Calculated properties

According to PBEsol, ordered Cd0.5Hg0.5S [#65] has an atomic volume of 26.5 A^3/atom.
At the BLYP level, a neutral Sb vacancy in LaIrSb [#157] (27-atom simulation cell) shows a near-Fermi-level density of states (DOS, window half-width ≈ 0.4 eV) of 0.434 states/eV per atom.
According to BEEF-vdW, Ti2WMoTe8 [#25] has a near-Fermi-level density of states (DOS, window half-width ≈ 0.4 eV) of 0.741 states/eV per atom.
According to PET-OMat-S (machine-learned potential), a (100)-oriented In4GaNAs4 surface [#82] (t_film = 4.5 Å) has a specific surface energy of 0.78 J m-2.
According to r²SCAN, Hf6MoAl [#139] has an atomic volume of 20.4 A^3/atom.
According to HLE16, an atomically thin sheet of HBiSe2O6 [#36] (1L) (remark: doubtful) has an electron affinity (EA) of 4.17 eV.
According to HSE06, a Zr atom occupying a Hf lattice site (3-fold site) in ordered Hf2Se0.5S0.5 [#187] (sublattice concentration 1/16) has an energy of substitution of -0.12 eV.
At the r²SCAN level, a Ga atom occupying a N lattice site in pyrite-type GeN2 [#205] (sublattice concentration 1/16) shows a unit-cell parameter a of 4.824 Å, an average distance from the dopant atom to the nearest neighboring atom of 1.779 Å and a relative change in volume per atom of 9.602 %.
According to PBEsol, a (100)-oriented PtCu3 surface [#139] (t_film = 3.7 Å) has a near-Fermi-level density of states (DOS, window half-width ≈ 0.2 eV) of 0.505 states/eV per atom.
According to MACE-MPA-0 (machine-learned potential), the (110) surface of La2RhPdGe4 [Amm2] (7.7 Å film) has a specific surface energy of 1.02 J m-2.
At the HSE06 level, a (110)-oriented Ti4CuZn surface [#123] (t_film = 6.2 Å) (remark: doubtful: it includes the strain energy of another functional's geometry) shows a specific surface energy of 2.23 J m-2.
According to PBEsol, the (001) surface of ZnInGa [C2/m] (17.9 Å film) has an electron work function of 4.12 eV.
According to r2SCAN+rVV10, a neutral Sb-on-In antisite (next to 1 As and 3 Sb) in In4P2AsSb [P3m1] (32-atom cell, from the pure elements) has a ΔEf of 1.54 eV.
At the PBEsol level, the (110) surface of ZrTiPd2 [P4/mmm] (10.8 Å film) shows a specific surface energy of 1.73 J m-2.
According to r²SCAN, the (110) surface of Ba2PN3 [Cmcm] (10.9 Å film) has a specific surface energy of 0.75 J m-2.
According to r²SCAN, neutral F in an interstitial position in CsZnInCl6 [#149] (relative to the pure elements, supercell of 27 atoms) (remark: doubtful: it includes the strain energy of another functional's geometry) has a ΔEf of -1.15 eV.